crystal; case; theory; remark; result
fluorinated (-111) facet of m-HfO2 carrying 18.3 F per nm²; one impact of a neutral 25 eV Xe atom, impinging along the normal, aimed 0.1 Å from the highest Hf, with the line 0.54 Å from an F atom 1.8 Å over the top and 0.10 Å from an Hf atom in the top level, surface at 0 K; RPBE on r²SCAN geometries; "not checked against measurements; one trajectory, not a mean"; lasting energy change (of the relaxed slab and whatever left it, at rest, over the untouched slab and the free projectile) 1.50 eV
reconstructed adsorbate-free β-Si3N4(0001); one impact of a neutral 25 eV Cl atom, 0 K slab, normal-incidence trajectory whose line lies 1.78 Å from N 0.8 Å under the top and 0.46 Å from Si 1.9 Å under the top; RPBE on r²SCAN geometries; "not checked against measurements; one trajectory, not a mean"; lasting energy change (of the relaxed slab holding the Cl and whatever left it, at rest, over the untouched slab and the free projectile) -1.45 eV
a-SiO2 with surface Si–CH3 groups (4.1 nm⁻²); one impact of a neutral 25 eV Kr atom, incidence along the normal, b = 1.28 Å to H at height 1.7 Å above the top and b = 1.40 Å to C at height 0.8 Å above the top, aimed 0.1 Å from the highest Si atom, slab at 0 K; r²SCAN; "not checked against measurements; one trajectory, not a mean; a learned potential made the glass; too near zero to tell its sign"; lasting energy change (of the relaxed slab and whatever left it, at rest, over the untouched slab and the free projectile) 0.22 eV